DFT results

With HSE06, we obtain for a defect pair of interstitial hydrogen and an oxygen interstitial (H_i–O_i) in cubic In2O3 (in its lowest form at each charge) (remark: not checked against measurements) a relaxation volume in charge state +1 with the Fermi level at the valence band maximum of 11.6 Å³, an Ω_rel for q = +1 with E_F at the conduction-band minimum of 17.6 Å³, a biaxial strain coefficient of the defect formation energy ((001) plane, tensile positive), lowest value over all orientations, charge state +1, Fermi energy at the valence-band edge of -173 meV/%, a maximum dE_f/dε over defect orientations for biaxial tensile strain in the (001) plane, q = +1, E_F at the VBM of -77 meV/%, a strain derivative of the defect formation energy for uniaxial stress along [110] (tensile strain positive), charge state +1, E_F at the VBM, minimum over defect orientations of -65 meV/% and an upper limit over orientations of the formation energy vs. tensile strain slope, uniaxial stress along [110], charge +1, Fermi energy at the valence band edge of -21 meV/%.

Calculations on a nitrogen substitutional on oxygen (NO) in ZrSiO4 in I4_1/amd, No. 141 (in its lowest form at each charge) with r²SCAN (remark: not checked against measurements) yield a relaxation volume in charge state 0 of 2.6 Å³.

With DD-r2SCAN, we obtain for a defect pair of a vacant carbon site and interstitial hydrogen (Va_C–H_i) in 3C-SiC (in its lowest form at each charge) (remark: not checked against measurements) a relaxation volume in charge state 0 of 1.4 Å³, a (dE_f/dε_∥)_min over orientations, (001) biaxial strain, tension positive, q = 0 of -100 meV/%, a largest (most positive or least negative) strain derivative of the formation energy among defect orientations, (001) biaxial tension, q = 0 of 116 meV/%, a strain sensitivity of the defect formation energy under [110] uniaxial tensile stress, signed minimum over orientations (q = 0) of -53 meV/% and a dE_f/dε for uniaxial stress ∥ [110] (ε > 0 in tension, q = 0, max. over orientations) of 153 meV/%.

With DD-r2SCAN, we obtain for interstitial nitrogen (N_i) in ZnGaInO4 in P2/m, No. 10 (with its cations ordered, in its lowest form at each charge) (remark: not checked against measurements) a relaxation volume in charge state +2 with the Fermi level at the valence band maximum of 16.7 Å³ and an Ω_rel for q = +2 with E_F at the conduction-band minimum of 24.1 Å³.